Calculated properties

Task: estimate the optB88-vdW//rev-vdW-DF2 result for the N(CH3)3 adsorbate on Mo(110) (remark: the same calculation in rev-vdW-DF2 missed its lab check on binding energies).
Answer: harmonic free energy of adsorption at 10 Pa (200 °C) 0.02 eV, harmonic free energy of adsorption at 10 Pa (300 °C) 0.27 eV and harmonic free energy of adsorption at 10 Pa (400 °C) 0.51 eV